HSE06+SOC gives wurtzite-stannite Cu₂ZnGeS₄ (space group Pmn2₁) a undoped Seebeck coefficient with scattering by density of states (900 K) of -956 μV/K.